DFT results

NiRhF7 (space group P-1, no. 2) by r2SCAN+U (remark: the magnetic order is undecided) => maximum local magnetic moment 1.63 μB, J_s 0.00 T, absolute DOS spin polarization at E_F 100 %, energy of the lowest non-ferromagnetic order relative to the ferromagnetic state -4 meV per magnetic atom